DFT results

Si27C18O45H54 supercell representing low-k OSG (SiCOH) with 2 terminal methyls per 3 Si, reaction Si-CH3 + H2 → Si-H + CH4 of one molecule with one Si-CH3 bond, lowest value found among bonds of this type | r2SCAN on r2SCAN+rVV10 geometries (remark: the same calculation in r2SCAN+rVV10 missed its lab check on reaction energies; the glass is a bond-switching model) | reaction energy E_rxn (w.r.t. the isolated molecule and bare glass, by-product outgassed, negative if downhill): -0.32 eV
bare Ru(0001), reaction [C2F3O2]* + Hf(NMe2)4 → NMe2* + [C2F3O2]Hf(NMe2)3* (Hf(NMe2)4 = tetrakis(dimethylamido)hafnium) at a full inhibitor layer of CF3COOH (bound by CF3COOH → C2O2F3* + ½ H2; 6.3 per nm²), 1.57 nm² cell | optB88-vdW//r2SCAN+rVV10 (remark: not checked against measurements; from a constrained structure, not a true saddle; its electronic state is in doubt; the adsorbed precursor is ionized, so this holds only at about one per cell) | ΔE‡ (from the adsorbed state): 6.44 eV
HF adsorbed on bare monoclinic HfO2(001), coverage 0.95 per nm², reacted: split into F (on Hf) and H (on O), 1 F-H bond opened | rev-vdW-DF2//r2SCAN+rVV10 (remark: not checked against measurements; the surface is metastable, as it has a lower form) | reactive adsorption energy relative to the gas-phase molecule (negative = exothermic): -2.82 eV
the gas-phase dissociative ionization e⁻ + InClI → InI + Cl⁺ + 2 e⁻ | r2SCAN-D4//ωB97X-D3(BJ) (remark: not checked against measurements) | 0 K thermochemical limit for the reaction: 15.24 eV